Computed values

Within HSE06, La7Ni3 [P63mc] (r2SCAN structure) is found to have a product of bulk resistivity and electron mean free path for current along a, with constant mean free path of 35.5 ×10⁻¹⁶ Ω m², a ρλ along the c axis at constant λ of 26.1 ×10⁻¹⁶ Ω m² and a ρλ (constant λ, from direction-averaged σ) of 31.7 ×10⁻¹⁶ Ω m². Within r2SCAN, YCu2Si2 [I4/mmm] (r2SCAN structure) is found to have a product of bulk resistivity and electron mean free path for current along a, with constant mean free path of 17.2 ×10⁻¹⁶ Ω m², a ρλ along the c axis at constant λ of 14.2 ×10⁻¹⁶ Ω m² and a ρλ (constant λ, from direction-averaged σ) of 16.0 ×10⁻¹⁶ Ω m².